Calculated properties

HSEsol run on diamond cubic elemental silicon in Fd-3m, no. 227, arsenic-vacancy complex (As_Si–V_Si), in its lowest form at each charge (remark: the spin is unsure) finished: charge-state transition level (0/-) referenced to the VBM = 0.70 eV, shift per unit pressure of the (0/-1) defect level measured from the valence band edge, ET − EV = -43 meV/GPa, pressure coefficient of EC − ε(0/-1) = 26 meV/GPa